Calculated properties

At the PBE level, Mn(Zn) (site 1 of 2) in orthorhombic MgZn₃O₄ in Amm2 (1 in 12) shows a substitution energy E_sub of 0.24 eV.

According to MACE-MPA-0 (machine-learned potential), Pb substituting for In in InAl3C3 in P-6m2 (1 in 4) has a substitution energy E_sub of 0.75 eV.

According to LDA, W(Ta) in hexagonal TaNb₂N₃ in P6̄m2 (1 in 4) (remark: doubtful: it includes the strain energy of another functional's geometry) has a substitution energy E_sub of 1.55 eV.

At the PET-OMat-S+D3(BJ) (machine-learned potential) level, Cl substituting for Se (site 1 of 4) in WSSe in P3m1 (1 in 12) shows a substitution energy E_sub of 0.30 eV.

At the PET-MAD-S 1.6 (machine-learned potential) level, As(S) (site 1 of 4) in monoclinic NbMoS₄ in Cm (1 in 24) (remark: doubtful: it includes the strain energy of another functional's geometry) shows a substitution energy E_sub of 1.74 eV.

At the PBE level, P substituting for C in LiC in Immm (1 in 16) (remark: doubtful: it includes the strain energy of another functional's geometry) shows a substitution energy E_sub of 1.56 eV.

At the r2SCAN level, Pd(Ni) (site 2 of 3) in tetragonal Ni₃Cu₃Al₂ in P4̄m2 (1 in 12) shows a substitution energy E_sub of -0.25 eV.

According to MACE-MPA-0+D3(BJ) (machine-learned potential), Al substituting for Sn in ZrSnSSe3 in P3m1 (1 in 4) has a substitution energy E_sub of -0.63 eV.

At the LDA level, Cd(Ga) (site 3 of 3) in trigonal GaAlAs₂ in P3m1 (1 in 9) (remark: doubtful: it includes the strain energy of another functional's geometry) shows a substitution energy E_sub of 1.18 eV.

According to PBE, Zr(Sc) in cubic ScIn₃N₄ in Pm3̄m (1 in 4) (remark: doubtful: it includes the strain energy of another functional's geometry) has a substitution energy E_sub of 0.63 eV.

According to PBE, Li(Cu) in orthorhombic lanthanum cuprate in Cmce (1 in 4) has a substitution energy E_sub of -2.74 eV.

At the r2SCAN level, B substituting for C in Nb2CN in P-6m2 (1 in 12) shows a substitution energy E_sub of 1.45 eV.